Computed values

α-cristobalite SiO2(101) with 4.9 single silanols per nm², Sb atom (in C6H18ClSb2Si2; bonded to Cl and Sb, and to O of the surface) of the adsorbed product of the step O-SbCl2* + Sb(SiMe3)3 → O-SbCl(Sb(SiMe3)2)* + SiMe3Cl (earlier: SbCl3 binds at O-H and loses Cl as HCl), coverage 0.61 per nm² / HSE06 ΔSCF on r²SCAN+rVV10 geometries (remark: its lab check passed, but had no case like this; its calibration, in a metal, may not carry over; the product may have lower forms; less sure, as electrons probably drifted into a level that the hole pulls down) / Sb 3d5/2 core-level binding energy (CLBE, from the surface's pre-adsorption vacuum level, aligned to one measured peak) 535.56 eV